First-principles data

| Crystal | Symmetry | Functional | DOS at the Fermi level [per eV per atom] |
|---|---|---|---|
| La5MgAl3 | P6_3/mcm | r²SCAN | 1.00 |